{"compound": "1L-CaFI/1L-ZrNBr", "method": "HSE06 with r²SCAN's spin-orbit shift", "computed band gap Eg of ZrNBr [eV]": 2.58, "computed band gap Eg of CaFI [eV]": 5.25}